Simulation summary

crystal, space group, system, functional, remark, result
PtPdSi2, Pmc21, "+3.6% biaxial strain in the (010) plane, other dimensions held", SevenNet-0 (machine-learned potential), -, "energy relative to the unstrained cell 32.35 meV/atom; mean in-plane stress, positive in tension 8.494 GPa"
Co5Cu, P-3m1, +0.8% biaxial strain in the (0001) plane, MEAM (force field), -, "energy relative to the unstrained cell 1.514 meV/atom; mean in-plane stress, positive in tension 2.651 GPa"
In2Ga4ScAlSe12, P1, -0.75% biaxial strain in the (010) plane, PBEsol0, doubtful: it includes the strain energy of another functional's geometry, energy relative to the unstrained cell -0.014 meV/atom
CaF2-type CoSi2, -, "-3% uniaxial strain along [111], other dimensions held", GGA-PBEsol, doubtful, energy relative to the unstrained cell 12.74 meV/atom
CuAuSn, I4/mmm, -1.5% biaxial strain in the (110) plane, PET-MAD-S 1.6 (machine-learned potential), -, "energy relative to the unstrained cell 3.204 meV/atom; mean in-plane stress, positive in tension -1.923 GPa"
TiSiC2, P3m1, -0.75% biaxial strain in the (0001) plane, MACE-MPA-0+D3(BJ) (machine-learned potential), -, "energy relative to the unstrained cell 0.862 meV/atom; mean in-plane stress, positive in tension -1.448 GPa"
Ge2STe, Cm, +2.4% uniaxial strain along [100], GGA-PBEsol, -, "energy relative to the unstrained cell 1.707 meV/atom; uniaxial stress, positive in tension 1.036 GPa"
Hf2NbO6, P-3m1, -3.6% uniaxial strain along [0001], MACE-MPA-0 (machine-learned potential), -, "energy relative to the unstrained cell 6.821 meV/atom; uniaxial stress, positive in tension -5.582 GPa"
Li4NbCu3O8, C2/m, +3% biaxial strain in the (001) plane, MACE-MPA-0 (machine-learned potential), -, "energy relative to the unstrained cell 10.90 meV/atom; mean in-plane stress, positive in tension 5.573 GPa"
Zn2SSe, P-4m2, -1.6% biaxial strain in the (001) plane, Stillinger-Weber (force field), -, "energy relative to the unstrained cell 3.579 meV/atom; mean in-plane stress, positive in tension -1.703 GPa"
Rh3Co7, P3m1, +1% biaxial strain in the (0001) plane, GGA-PBEsol, doubtful, energy relative to the unstrained cell 3.606 meV/atom
HfZr2TiO8, Cm, "-3.6% uniaxial strain along [100], other dimensions held", r²SCAN, -, "energy relative to the unstrained cell 13.09 meV/atom; uniaxial stress, positive in tension -8.198 GPa"
chalcopyrite CuGaSe2, -, "+2.4% biaxial strain in the (001) plane, other dimensions held", GGA-PBEsol, -, "energy relative to the unstrained cell 11.08 meV/atom; mean in-plane stress, positive in tension 3.297 GPa"
Cd3Mg4S4Se3, R3m, +1.2% biaxial strain in the (11-20) plane, PET-OMat-S (machine-learned potential), -, "energy relative to the unstrained cell 1.918 meV/atom; mean in-plane stress, positive in tension 0.977 GPa"
Nb2O5, Pbam, "+1% uniaxial strain along [010], other dimensions held", r²SCAN, -, "energy relative to the unstrained cell 0.497 meV/atom; uniaxial stress, positive in tension 1.024 GPa"
cubic antiperovskite Ba3NAs, -, +0.5% uniaxial strain along [111], PET-OMat-S (machine-learned potential), -, "energy relative to the unstrained cell 0.154 meV/atom; uniaxial stress, positive in tension 0.296 GPa"
InGaN2, P3m1, +1.5% biaxial strain in the (11-20) plane, AM05, -, "energy relative to the unstrained cell 5.036 meV/atom; mean in-plane stress, positive in tension 3.955 GPa"
Ga2Al2N2AsP, P2, "+1.5% biaxial strain in the (001) plane, other dimensions held", MACE-MPA-0 (machine-learned potential), doubtful: it relaxed to a cell whose proportions differ from the given one's by over 8%, "energy relative to the unstrained cell 4.482 meV/atom; mean in-plane stress, positive in tension 2.947 GPa"
V2N, I41/amd, +2.25% shear strain between [110] and [001], MACE-MPA-0 (machine-learned potential), -, energy relative to the unstrained cell 0.974 meV/atom; shear stress 1.301 GPa
CuAu-ordered GaAlAs2, -, +2% uniaxial strain along [001], RPBE+D3, -, "energy relative to the unstrained cell 2.155 meV/atom; uniaxial stress, positive in tension 1.488 GPa"
InGa2AlO6, Cm, +0.75% biaxial strain in the (010) plane, SevenNet-l3i5 (machine-learned potential), -, "energy relative to the unstrained cell 1.180 meV/atom; mean in-plane stress, positive in tension 2.166 GPa"
HfPtSi2, Pmn21, -1.5% biaxial strain in the (100) plane, PET-OMat-S (machine-learned potential), -, "energy relative to the unstrained cell 4.496 meV/atom; mean in-plane stress, positive in tension -2.968 GPa"
Hg2STe, P-4m2, +0.5% uniaxial strain along [001], r²SCAN+rVV10, -, "energy relative to the unstrained cell 0.054 meV/atom; uniaxial stress, positive in tension 0.109 GPa"
ZnSiN2, P3m1, +1.5% biaxial strain in the (0001) plane, PET-OMat-S (machine-learned potential), -, "energy relative to the unstrained cell 5.402 meV/atom; mean in-plane stress, positive in tension 5.274 GPa"
HfGeSi2O8, I-4m2, +1% biaxial strain in the (110) plane, SevenNet-0 (machine-learned potential), -, "energy relative to the unstrained cell 1.987 meV/atom; mean in-plane stress, positive in tension 3.048 GPa"
Fe7Pd, Cmmm, +1% uniaxial strain along [100], EAM (force field), -, "energy relative to the unstrained cell 0.424 meV/atom; uniaxial stress, positive in tension 1.118 GPa"
HfV2H4, I41/a, "-1.5% biaxial strain in the (001) plane, other dimensions held", PET-OMat-S (machine-learned potential), -, "energy relative to the unstrained cell 4.421 meV/atom; mean in-plane stress, positive in tension -6.057 GPa"
NaTlSb2Se4, C2/m, +2% uniaxial strain along [001], GGA-PBEsol, -, "energy relative to the unstrained cell 1.491 meV/atom; uniaxial stress, positive in tension 0.925 GPa"
CaPbF4, R-3m, +1% biaxial strain in the (0001) plane, GGA-PBEsol, -, "energy relative to the unstrained cell 0.611 meV/atom; mean in-plane stress, positive in tension 1.038 GPa"
cubic AlLaO3, -, +2% uniaxial strain along [110], MACE-MPA-0+D3(BJ) (machine-learned potential), -, "energy relative to the unstrained cell 4.399 meV/atom; uniaxial stress, positive in tension 6.411 GPa"
ScInGa2Al2N6, Cm, +1% biaxial strain in the (100) plane, MACE-MPA-0 (machine-learned potential), -, "energy relative to the unstrained cell 1.992 meV/atom; mean in-plane stress, positive in tension 2.533 GPa"
AgCuGa2Se4, I-4, -2% biaxial strain in the (001) plane, GGA-PBE, -, "energy relative to the unstrained cell 4.019 meV/atom; mean in-plane stress, positive in tension -1.340 GPa"